{"formula": "4H-SiC(0001), with one H on each top Si atom, after adsorbing 6.1 HCl per nm²", "case": "0.98 nm² cell", "xc": "rev-vdW-DF2//r2SCAN+rVV10", "remark": "a rebuilt layer, which a real surface needn't reach; on the hexagonally stacked one of this polytype's two terraces; r2SCAN+rVV10 missed its lab check on level shifts", "change in vacuum level on surface modification, aligned to the potential in the slab interior [eV]": 0.13}
{"formula": "initially bare rutile TiO2(110), after adsorbing 5.2 HCl per nm²", "case": "1.15 nm² cell", "xc": "r2SCAN+rVV10", "remark": "a rebuilt layer, which a real surface needn't reach; sensitive to the slab's thickness", "change in vacuum level on surface modification, aligned to the potential in the slab interior [eV]": 0.47}
{"formula": "initially clean (101̄0) surface of AlN after 3.2 N per nm² have each been replaced by 3 Cl", "case": "0.93 nm² cell", "xc": "RPBE//r2SCAN+rVV10", "change in vacuum level on surface modification, aligned to the potential in the slab interior [eV]": 1.79}
{"formula": "monolayer MoS2, after replacing 11.5 S per nm² by O", "case": "1.40 nm² cell", "xc": "HSE06//r2SCAN+rVV10", "change in vacuum level on surface modification, aligned to the potential in the slab interior [eV]": 1.70}
{"formula": "(001) surface of hydroxylated monoclinic HfO₂, 7.6 bridging OH groups per nm², following adsorption of 3.8 HCl per nm²", "case": "1.05 nm² cell", "xc": "rev-vdW-DF2//r2SCAN+rVV10", "change in vacuum level on surface modification, aligned to the potential in the slab interior [eV]": 1.13}
{"formula": "initially bare wurtzite ZnO(101̄0) with 3.0 × 10¹⁴ O cm⁻² each replaced by 2 F", "case": "1.34 nm² cell", "xc": "r2SCAN+rVV10", "change in vacuum level on surface modification, aligned to the potential in the slab interior [eV]": 0.88}
{"formula": "H-adsorbed Si(111) (θ = 7.8 H/nm², clean starting surface: 2×2 with adatoms and rest atoms)", "case": "1.53 nm² cell", "xc": "rev-vdW-DF2//r2SCAN+rVV10", "remark": "a rebuilt layer, which a real surface needn't reach; r2SCAN+rVV10 missed its lab check on level shifts", "change in vacuum level on surface modification, aligned to the potential in the slab interior [eV]": -0.22}
{"formula": "fluorinated m-ZrO₂(001), with 7.5 bridging F per nm², after adsorbing 0.9 HF per nm²", "case": "1.07 nm² cell", "xc": "HSE06//r2SCAN+rVV10", "change in vacuum level on surface modification, aligned to the potential in the slab interior [eV]": 0.07}
{"formula": "F-capped α-cristobalite SiO₂ (101) facet (4.9 F per nm² before adsorption) loaded with 0.6 adsorbed HF per nm²", "case": "1.63 nm² cell", "xc": "r2SCAN+rVV10", "remark": "a rebuilt layer, which a real surface needn't reach", "change in vacuum level on surface modification, aligned to the potential in the slab interior [eV]": -0.24}
{"formula": "initially bare a-Al₂O₃ with 5.4 HF adsorbed per nm²", "case": "1.11 nm² cell", "xc": "rev-vdW-DF2//r2SCAN+rVV10", "remark": "a rebuilt layer, which a real surface needn't reach; one patch of a glass that a learned potential made; the slab may be too thin", "change in vacuum level on surface modification, aligned to the potential in the slab interior [eV]": -0.88}
{"formula": "initially bare Si0.5Ge0.5(100), with buckled dimers (p(2×2)), after adsorbing 3.3 HCl per nm²", "case": "1.23 nm² cell", "xc": "r2SCAN+rVV10", "remark": "one random arrangement of the alloy; this method missed its lab check on level shifts", "change in vacuum level on surface modification, aligned to the potential in the slab interior [eV]": 0.33}
{"formula": "clean InP(110) surface after uptake of 1.4 F atoms/nm²", "case": "1.47 nm² cell", "xc": "HSE06//r2SCAN+rVV10", "remark": "r2SCAN+rVV10 missed its lab check on level shifts", "change in vacuum level on surface modification, aligned to the potential in the slab interior [eV]": 0.42}